First-principles data

formula; symmetry; system; measured; functional; remark; heat of formation [eV atom⁻¹]
half-Heusler HfPtGe; -; -; -; PBEsol; -; -0.99
Pb₂SnHfO₆; No. 99; -; -; SevenNet-l3i5 (machine-learned potential); -; -1.98
CaLaTi₂O₆; No. 225; -; -; MACE-MPA-0 (machine-learned potential); -; -3.31
γ-SnF2; P41212; -; SnF2 (monoclinic, C2/c): formation enthalpy -649 kJ/mol; r2SCAN; doubtful: it includes the strain energy of another functional's geometry; -2.40
Sn₂Si₄C₃Ge₃; No. 8; -; -; PBEsol; -; 0.37
Zn₃CTe; No. 156; -; -; MACE-MPA-0 (machine-learned potential); -; 0.47
SnGeSi2O8; Imm2; -; -; AM05; doubtful: it includes the strain energy of another functional's geometry; -1.98
HfMoSe₂Te₂; -; freestanding sheet; -; PBE; -; -0.58
MnTl2V2O8; P4bm; -; -; PBE+U; -; -1.89
TaNb₂VN₄; No. 160; -; -; LAK; doubtful: it includes the strain energy of another functional's geometry; -0.99
InBP₂; No. 156; -; -; PBEsol; doubtful: it includes the strain energy of another functional's geometry; 0.11
PtTaVS₆; -; freestanding sheet; -; r2SCAN; doubtful: it includes the strain energy of another functional's geometry; -0.81
KBiAlTaO₆; No. 99; -; -; MACE-MPA-0 (machine-learned potential); -; -2.49
tetrataenite (NiFe); -; -; -; PBEsol; doubtful: it includes the strain energy of another functional's geometry; -0.04
TaSi₅C₂Ge₄; No. 6; -; -; PET-MAD-S 1.6 (machine-learned potential); -; 0.26
Li₂Be₂CSe; No. 99; -; -; PBE+D3; doubtful: it includes the strain energy of another functional's geometry; -0.38
ordered MnS₀.₅Te₀.₅; No. 156; -; -; PBE; doubtful; -0.32
MnFe₂Co₃; No. 65; -; -; r2SCAN; doubtful: it includes the strain energy of another functional's geometry; -0.24
Ag3SBr; R3; -; -; vdW-DF-cx; -; -0.23
MoZrS₄; No. 65; -; -; r2SCAN; -; -1.03
Rb₂K₄Cr₂O₇; No. 14; -; -; PBE+U; -; -1.92
CdCuO2; P4/mmm; -; -; PBE; doubtful: it includes the strain energy of another functional's geometry; -0.56
ordered In₀.₅Ga₀.₅As; No. 156; -; -; PBEsol; -; -0.22
CrNiO₂; No. 156; -; -; PBE; -; -0.95
ordered Ge₀.₂Sn₀.₈C; No. 160; -; -; r²SCAN+rVV10; doubtful: it includes the strain energy of another functional's geometry; 1.11
InAlO3; Pm-3m; -; -; PBE; -; -1.84
ordered PbSe₀.₂Te₀.₈; No. 139; -; -; revTPSS; doubtful: it includes the strain energy of another functional's geometry; -0.42
YNiAl; No. 189; -; -; LAK; -; -0.54
GaSn₄; No. 68; -; -; PBE; doubtful: it includes the strain energy of another functional's geometry; 0.10
lithium bromide; No. 216; -; LiBr (NaCl type, Fm-3m): formation enthalpy -83.9 kcal/mol (298 K); r2SCAN; -; -1.83
ordered Hf₀.₅Ti₀.₅GeO₄; No. 121; -; -; PBEsol; -; -2.35
ordered Sn₀.₅Ge₀.₅; No. 186; -; -; PBE+D3(BJ); -; 0.06